First-principles data

crystal, space group, system, functional, remark, result, observed
tetragonal Zn2MgBeS4, P-42m, (100)-plane biaxial strain: -1.5%, PET-OMat-S (machine-learned potential), -, strain energy E_s 2.602 meV atom⁻¹; average in-plane stress (σ_xx + σ_yy)/2 (tensile > 0) -1.466 GPa, -
Al4NP3, P-4m2, -, SG4, -, harmonic average of the effective mass of holes over crystal directions 0.366 mₑ; shear modulus (VRH average) 49.34 GPa; polycrystalline Young's modulus (Hill) 127.9 GPa; elastic modulus C11 187.9 GPa; elastic modulus C12 60.79 GPa, -
monoclinic AlAgSeTe, Cc, -, DFT-LDA, -, harmonic average of the effective mass of holes over crystal directions 0.244 mₑ, -
monoclinic SnCdPb2Se4, P2/m, -, mBEEF, -, V/N 27 Å^3/atom, -
SrAu2GeSn, Imm2, -, HSE06 hybrid DFT, -, lowest zone-center optical phonon frequency (negative if imaginary) 39.45 cm⁻¹, -
trigonal RuNb2, P-3m1, -, DFT (PBEsol), -, incompressibility 236 GPa, -
trigonal PdAg, P3m1, -, HSE06 hybrid DFT, -, DOS within ~0.2 eV of E_F 0.471 states/eV per atom; ⟨v_F⟩ 6.056 10⁵ m/s, -
orthorhombic InHf3N, Cmcm, -, HSE12, -, computed VBM–CBM gap 0.0 eV, -
orthorhombic tantalum pentoxide, Pmmn, in the V2O5 lattice, HSE06+D3(BJ), -, computed VBM–CBM gap 4.2 eV, unstrained Ta2O5 (phase not stated): band gap = 4.0 eV (approximate)
trigonal Ga3InN3As, P3m1, -, r2SCAN meta-GGA, -, lowest zone-center optical phonon frequency (negative if imaginary) 59.46 cm⁻¹, -
MgZn2O3, I4/mmm, +1.6% biaxial strain in the (001) plane, MS-B86bl, -, strain energy E_s 3.364 meV atom⁻¹; average in-plane stress (σ_xx + σ_yy)/2 (tensile > 0) 3.503 GPa, -
monoclinic Ge3S2Se, C2/c, -, TM, -, computed VBM–CBM gap 0.0 eV, -
trigonal Zn2CaO3, P31m, -, DFT (PBEsol), -, enthalpy of formation -1.9 eV atom⁻¹, -
orthorhombic GaInB2Sb4, Amm2, -, HSE06 hybrid DFT, without LO-TO splitting, highest phonon wavenumber at q = 0 (without LO–TO splitting) 530 cm⁻¹, -
tetragonal Al2In2P3As, P-4m2, in the In2Ga2P3As lattice, DFT-LDA, -, lowest zone-center optical phonon frequency (negative if imaginary) 49.66 cm⁻¹, -
Cr3N, P6322, -1.5% biaxial strain in the (0001) plane, r2SCAN+rVV10, -, V/N 10 Å^3/atom, -